First-principles data

[PBEsol] Si: the Si(001) surface with 1 Cl, 1 P and 4 H added, structure af28bd: energy difference ΔE with respect to the starting configuration = -4.57 eV